Calculated properties

| compound | system | theory | remark | result |
|---|---|---|---|---|
| reaction Ru(dmpd)2* → Ru(dmpd)* + dmpd* on Ru(0001) precovered with 0.6 dmpd per nm² | 1.59 nm² cell, dmpd: 2,4-dimethylpentadienyl | harmonic transition-state theory on r2SCAN+rVV10//rev-vdW-DF2 | the same calculation in rev-vdW-DF2 missed its lab check on clean surfaces' barriers; the path may rise further; only an estimate, as no saddle converged; may be too fast, as any rise to the separated fragments isn't counted | log₁₀ of the forward rate constant k$_f$ (s⁻¹) at 200 °C 1.4; log₁₀ of the forward rate constant k$_f$ (s⁻¹) at 300 °C 3.5; log₁₀ of the forward rate constant k$_f$ (s⁻¹) at 400 °C 5.0 |
| N$_2$O* dissociation to NO* + N* on CH$_2$CHCH$_2$/Rh(111) with 3.0 CH$_2$CHCH$_2$ species/nm² | slab cell with a surface area of 1.01 nm² | harmonic transition-state theory on rev-vdW-DF2 | this method missed its lab check on clean surfaces' barriers | log₁₀ of the forward rate constant k$_f$ (s⁻¹) at 200 °C 10.3; log₁₀ of the forward rate constant k$_f$ (s⁻¹) at 300 °C 10.7; log₁₀ of the forward rate constant k$_f$ (s⁻¹) at 400 °C 10.9; base-10 logarithm of the per-site reverse rate constant in s⁻¹ at 300 °C and unit coverages -4.6; log10 of the reactive uptake coefficient at 300 °C, excluding site blocking by the layer -0.1 |